Computed values

According to r²SCAN, BaPtSn (space group C2/m, no. 12) has an electric field gradient V$_{zz}$ at Ba of -7.04 ×10²¹ V/m², a η$_Q$(Ba) of 0.12, a magnitude of the Ba quadrupole coupling constant of 40.2 MHz, a highest Ba NQR frequency of 20.1 MHz, an electric field gradient V$_{zz}$ at Sn of 15.6 ×10²¹ V/m² and a η$_Q$(Sn) of 0.81.

According to r²SCAN, CuAu$_6$Zn$_2$ (space group P4$_2$/mnm, no. 136) has a ρλ along the worst axis of 10.9 ×10⁻¹⁶ Ω m².

At the r²SCAN level, Sc3Pd4Cd (space group R-3m) shows a spectral position of the reflectivity minimum of 440 nm and a reflectance at the local minimum of the reflection spectrum of 27 %.

At the r2SCAN+rVV10 shifted to the HSE06 gap level, PbS$_2$ (space group Pnnm, no. 58) shows an index of refraction along a at a wavelength of 589 nm of 3.28, a refractive index at 589 nm for light polarized along b of 2.82 and a n$_c$(589 nm) of 3.05.

At the r2SCAN+rVV10 level, RbAg$_2$YCl$_6$ (space group R3, no. 146) shows an enthalpy of formation of -1.79 eV per atom.

According to r2SCAN+rVV10, α-MgCl$_2$ has a mean Bader atomic volume of magnesium of 5.4 Å³ and a mean Bader atomic volume of chlorine of 30.4 Å³.

At the r²SCAN level, the 197Au Mössbauer spectrum of AuAsF6 (space group F-43m) shows an Au quadrupole splitting of 0.00 mm/s.

According to r²SCAN, La$_2$CoIrN (space group P4/mmm, no. 123) has a nearest-neighbour bond length d(Co–N) of 1.83 Å, a nearest-neighbour bond length d(La–N) of 2.57 Å and a nearest-neighbour bond length d(La–Ir) of 3.16 Å.